Simulation summary

ordered GeTe<sub>0.5</sub>Se<sub>0.5</sub>, ultrathin sheet by HSE03 (remark: doubtful: it includes the strain energy of another functional's geometry) -> energy of mixing from GeTe and GeSe as such sheets 7.987 meV/atom
ordered Ga<sub>0.5</sub>Al<sub>0.5</sub>N (P3m1), (11-20) slab, 9.5-Å-thick slab by HSE06@PBE -> ionization potential 6.70 eV
In2SeS (R3m), sheet, 2 layers by HSE06@PBE -> calculated band gap 1.85 eV
B13C2 (R-3m) by DFT (PBE) -> density of states within about 0.4 eV of the Fermi level 0.207 states/eV per atom
Si<sub>4</sub>TaTi (Amm2), (010) slab, 3.6-Å-thick slab by DFT (PBE) -> density of states within about 0.2 eV of the Fermi level 1.009 states/eV per atom
FeRu (Fd-3m), (001) slab, 3.7-Å-thick slab by DFT (PBEsol) (remark: not the ground state) -> work function 4.71 eV
GePdY (F-43m), (110) slab, 4.5-Å-thick slab by DFT (PBE) -> mean distance to the nearest neighbour 2.606 Å, distance between the film's outermost nuclei 2.406 Å, shortest distance between two atoms 2.593 Å
CSi (Imm2), (110) biaxial strain, ε<sub>∥</sub> = -3% by DFT (PBEsol) -> lattice constant a 2.990 Å, lattice constant b 3.114 Å, lattice constant c 4.228 Å
AgAl (P4/mmm) by MACE-MPA-0 (machine-learned potential) -> energy of mixing from Al and Ag in the Fm-3m structure -16.88 meV/atom
Al<sub>4</sub>CuRh (I422), (100) slab, 6.0-Å-thick slab by revPBE (remark: doubtful: it includes the strain energy of another functional's geometry) -> surface energy 1.56 J/m2
Cu2InAlO4 (P-3m1) by DFT (PBEsol) -> volume 11.7 Å³/atom
ordered RbAuI<sub>2.5</sub>Cl<sub>0.5</sub> (Cm) by DFT (PBEsol) (remark: doubtful) -> hole mass (harmonic mean over directions) 0.230 m_e